DFT results

## NiAl (nickel monoaluminide) (R-3m, no. 166), (0001) plane strained biaxially by +1.6%, remaining dimensions unchanged
DFT-PBE results
density of states within about 0.2 eV of the Fermi level: 0.413 states/eV per atom
mean Fermi velocity: 6.271 10⁵ m/s
energy relative to the unstrained cell: 6.086 meV/atom
mean in-plane stress, positive in tension: 4.658 GPa

## WMoPt2 (Pm, no. 6), +4.5% axial strain along [001] at fixed cross-section
DFT-PBE results
density of states within about 0.2 eV of the Fermi level: 0.816 states/eV per atom

## Ag (metallic silver) (Im-3m, no. 229)
SCAN results
density of states within about 0.2 eV of the Fermi level: 0.270 states/eV per atom
mean Fermi velocity: 14.36 10⁵ m/s
elastic constant C11: 127.7 GPa
elastic constant C12: 142.0 GPa
elastic constant C44: 78.40 GPa

## ZrSnTe4 (P-4m2)
LAK results
density of states within about 0.2 eV of the Fermi level: 0.449 states/eV per atom

## NiCu5 (P4/mmm), +1% uniaxial strain along [100], other dimensions held
DFT-PBEsol results
density of states within about 0.2 eV of the Fermi level: 0.469 states/eV per atom
energy relative to the unstrained cell: 0.808 meV/atom
uniaxial stress, positive in tension: 2.628 GPa

## TiPt3 (Pm-3m, no. 221), using the TiCo3 cell parameters
DFT-PBE results
remark: doubtful
density of states within about 0.2 eV of the Fermi level: 0.383 states/eV per atom

## AlSn2N (P6_3/mmc, no. 194)
LAK results
remark: doubtful: the k-mesh, or the interpolation on it, may be too coarse
density of states within about 0.2 eV of the Fermi level: 0.382 states/eV per atom

## Li2MgSn (Fm-3m, no. 225), using the Li2MgPb cell parameters
PBE+SOC results
density of states within about 0.2 eV of the Fermi level: 0.260 states/eV per atom
mean Fermi velocity: 7.552 10⁵ m/s